{"compound": "a-SiC:H with 42 at.% H (modeled as Si₄₀C₄₄H₆₀)", "system": "reaction Si-H + NH3 → Si-NH2 + H2 of one molecule with one Si-H bond, for a single site chosen for its low-energy product, bond length 1.5 Å, the Si under attack bound to 1 H and 3 C and the departing H to 1 Si", "method": "r2SCAN+rVV10", "remark": "barely checked against measurements; the glass is a bond-switching model; other bonds change too; probably about 0.2 eV too low, to judge by coupled cluster on molecules; includes the molecule's move from another atom, where it may react more easily", "activation energy relative to the molecule's lowest-energy state next to the bond [eV]": 1.13}
{"compound": "HfCuGa", "space_group": "P6₃/mmc", "system": "r²SCAN geometry", "method": "r2SCAN + SOC", "remark": "the lattice has imaginary phonons at 295 K in one or more functionals", "ρ₀λ product along a (constant mean free path approximation) [×10⁻¹⁶ Ω m²]": 11.7, "(ρ₀λ)_c, constant mean free path [×10⁻¹⁶ Ω m²]": 9.23, "product of bulk resistivity and electron mean free path ρ0λ (constant λ, conductivity averaged over directions) [×10⁻¹⁶ Ω m²]": 10.7}